Computed values

ordered Sn0.1Ge0.3Si0.6 (#160) | DFT (LDA) | formation energy 0.07 eV atom⁻¹
potassium rhodium oxide (KRhO2) (#227) | DFT-PBEsol | G_Hill 84.71 GPa | modulus of elasticity (Hill average) 213.0 GPa | elastic constant C11 305.5 GPa | elastic constant C12 66.40 GPa | elastic constant C44 67.08 GPa
CuSnSb (Pmn21) | DFT (LDA) (remark: doubtful: it includes the strain energy of another functional's geometry) | formation energy 0.03 eV atom⁻¹
DyAg3Ga2 intermetallic (#191), with the lattice vectors of DyCu3Ga2 | LDA+U (remark: doubtful: the cells may be in different spin or electronic states, so their differences needn't come from the stated change) | density of states N(E) averaged over approximately EF ± 0.2 eV 0.441 states/eV per atom | spin polarization near the Fermi level 7.30 % | maximum local spin moment 5.084 μ_B
Sc5C3N (#186) | MACE-MPA-0 (machine-learned potential) (remark: without LO-TO splitting) | highest phonon wavenumber at q = 0 (without LO–TO splitting) 575 cm⁻¹
silver indium tin antimonide (Ag4In3SnSb4) (#6) | PET-OMAD-S (machine-learned potential) | polycrystalline shear wave velocity 1.259 km/s | Debye temperature derived from elastic moduli 150.0 K
ordered Ag2ZnSiSe2.5S1.5 (#1) | DFT-PBEsol | mean Se–neighbor distance (4 nearest neighbors) 2.498 Å
Pb3SeO4I2 (#38) | DFT-PBEsol | calculated direct band gap 1.613 eV
ordered PbCdS1.5Te0.5 (#8), +1.6% axial strain along [010] at fixed cross-section | DFT-HSE06 (remark: without LO-TO splitting) | highest phonon wavenumber at q = 0 (without LO–TO splitting) 235 cm⁻¹
ordered Ga0.75Al0.25Sb0.25P0.75 (#6) | DFT-PBEsol | bulk modulus 75 GPa
zinc selenide (#160), ε_biax = -2% in the (0001) plane | DFT-HSE06 | out-of-plane strain normal to (0001) 1.236 %
hafnium germanate (#18) | DFT-r2SCAN (remark: without LO-TO splitting) | highest phonon wavenumber at q = 0 (without LO–TO splitting) 783 cm⁻¹